Computed values

Calculations on the (N_C + Hᵢ) complex in 4H-SiC (on the quasi-cubic site of C, net spin 1 μB at charge +1 and 0 μB at charge 0) with DD-r2SCAN (remark: one charge is never the lowest (negative U); such barriers missed their lab check, and real ones can be far lower) yield a classical electron-capture energy barrier from the crossing of the configuration-coordinate curves, initial charge +1 of 1.62 eV, a Marcus barrier for conduction-band electron capture by the +1 charge state of 1.47 eV, a classical hole capture barrier at charge 0 from the configuration coordinate diagram of 0.00 eV and a Marcus barrier for valence-band hole capture by the 0 charge state of 0.01 eV. With CCSD(T)//ωB97X-D3(BJ), we obtain for gaseous BEt2Cl (name: chlorodiethylborane) a vertical ionization potential of 10.47 eV and an adiabatic ionization energy (AIE) of 9.80 eV. Calculations on an isolated pair of neutral Sc and Cs atoms (lowest electronic state found, spin-unrestricted) with scalar-relativistic r2SCAN yield an expectation value of S² at a separation of 2 Å of 2.03, an expectation value of S² at a separation of 2.2 Å of 2.02, an expectation value of S² at a separation of 2.4 Å of 2.03, an expectation value of S² at a separation of 2.6 Å of 2.07, an expectation value of S² at a separation of 2.8 Å of 2.11 and an expectation value of S² at a separation of 3 Å of 2.15. Calculations on a Ga atom (bonded to 4 O at 1.81 to 1.89 Å) (the higher in coupling of 2 such) in InGaZnO₄ (amorphous, low density, 4.75 g/cm³) (defect-free, quenched sample 7) with HSE06 on r2SCAN geometries (remark: such values missed their lab check; a learned potential made the glass; the sign means little, as η is near 1) yield a ⁷¹Ga NMR quadrupolar coupling parameter C_Q of 17.6 MHz.